Computed values

4H-CSi (space group P6$_{3}$mc, #186), defect pair of a sulfur substitutional on carbon and a vanadium substitutional on silicon, 4H polytype, charge +2, spin 1/2, on the quasi-cubic site of C and the quasi-cubic site of Si, about Cs symmetry, nucleus: C with 3 Si at 1.86 to 1.87 Å and 1 V at 1.95 Å, 1.95 Å from the atom with the most spin, mean of 2 alike / PBEsol on HSE06 geometries / isotropic ¹³C hyperfine coupling a: -10.1 MHz / axial ¹³C hyperfine coupling b (A∥ = a + 2b): 3.37 MHz / net spin on the atom (in its Voronoi cell): 0.023 electrons